DFT results

At the MACE-MPA-0 (machine-learned potential) level, Cu2O in P42/mnm shows a formation energy from the elements of -0.24 eV per atom. Measurements on Cu2O (cubic, Pn-3m) find a formation enthalpy of -168.6 kJ/mol.

At the GW (G₀W₀@PBE) level, MoO8WZr in Cm (pressurized to 6 GPa) shows a calculated band-gap energy of 4.56 eV.

At the rSCAN level, Al3AsP2 in Immm shows a density of states within about 0.2 eV of the Fermi energy of 0.289 states/eV per atom.

At the DFT-HSE06 level, AgBaO4P in P-42c shows a calculated band-gap energy of 3.98 eV.

According to WC, Pd3Sc2Y in P4/mmm (under biaxial strain of -1.6% in the (001) plane) has a density of states within about 0.2 eV of the Fermi energy of 0.675 states/eV per atom.

According to DFT-r2SCAN, Cu4HfIn4Pd4Ti2Zr in I-42m has a density of states within about 0.4 eV of the Fermi energy of 0.440 states/eV per atom.

At the GW (G₀W₀@HSE06) level, Al3LaO9Y2 in Cm shows a calculated lowest direct bandgap of 4.422 eV.

According to TASK, Ca3PSb in Pmmn has an effective mass of electrons of 0.48 m0.

According to TPSS, NiRuSi in P4/nmm has a density of states within about 0.2 eV of the Fermi energy of 0.991 states/eV per atom, a spin polarization near the Fermi level of -23.61 % and a maximum atom-resolved spin moment of 0.792 Bohr magnetons.

At the r²SCAN+rVV10 level, Fe2PtAl3 in P4/mmm (+2% uniaxial strain along [100]) shows a calculated band-gap energy of 0.00 eV.

At the rVV10 level, C5H8Cl8V2O5 in P21/c shows a mean atomic volume of 14.9 Å3/atom.

According to DFT-HSE06, CuKSe in P4/nmm has a calculated band-gap energy of 1.45 eV.

At the B3PW91 level, MgSe4Y2 in C2 shows a calculated band-gap energy of 3.62 eV.

At the DFT (LDA) level, BrILi2O8 in I-4m2 (remark: doubtful: it includes the strain energy of another functional's geometry) shows a formation energy from the elements of -0.52 eV per atom.

At the r²SCAN+rVV10 level, Al2Se5 in C2/m shows an effective mass of electrons of 0.29 m0.

According to r²SCAN+rVV10, C4Ge5Si in R3m has a formation energy from the elements of 0.59 eV per atom.

According to PET-OMAD-S (machine-learned potential), CaPb2Te3 in P-3m1 (in the SrPb2Te3 lattice) has a bulk modulus B of 34 GPa.

According to PET-OMat-S (machine-learned potential), Al3As3Ga4Sb4 in Imm2 (remark: without LO-TO splitting) has an ω_max(Γ) of 345 cm-1.

At the DFT (LDA) level, BrCr2ITe2 in Pmm2 (AFM, alternating (010) planes) (remark: doubtful: it includes the strain energy of another functional's geometry) shows an energy referenced to the state obtained from a ferromagnetic (FM) initial guess of 79.72 meV per Cr atom.

According to DFT-HSE06, HoSb2O4I in P4/mmm has a net spin moment of 0.50 Bohr magnetons per atom.

At the DFT-PBEsol level, Ga2Mn5Sn in I-4m2 (remark: not the ground state) shows a density of states within about 0.4 eV of the Fermi energy of 0.978 states/eV per atom and a maximum atom-resolved spin moment of 2.849 Bohr magnetons.

According to HISS, Al4CoCu2 in P4/mmm has a bulk modulus B of 134 GPa.

According to Tersoff (force field), GeSi7 in Cm (+0.8% biaxial strain in the (010) plane) has an E_strain of 1.555 meV atom⁻¹ and an average of the two in-plane principal stresses (tension taken as positive) of 1.521 GPa.

At the PET-OMAD-S (machine-learned potential) level, Al4GaP4Sb in R3m shows a polycrystalline shear modulus in the Voigt-Reuss-Hill approximation of 35.46 GPa, an isotropic Young's modulus in the Voigt–Reuss–Hill (VRH) scheme of 91.62 GPa, an elastic stiffness constant C11 of 123.6 GPa, an elastic stiffness constant C12 of 52.15 GPa, an elastic stiffness constant C13 of 41.06 GPa and an elastic stiffness constant C33 of 145.2 GPa.